DFT results

We ran HSE06-D3(BJ)//r²SCAN+rVV10 on bis(ethylcyclopentadienyl)ruthenium adsorbed on a full inhibitor layer of 1,2,4-triazole (bound by triazole + OH* → C2H2N3* + H2O; 3.4 per nm²), less one molecule per cell, on a-SiO<sub>2</sub> slab with 4.1 surface OH per nm² (supercell area of 1.45 nm²) (remark: not checked against measurements; one patch of a glass that a learned potential made; the slab has a lower form) and found that its molecular ΔE<sub>ads</sub> (negative for binding) is -0.99 eV.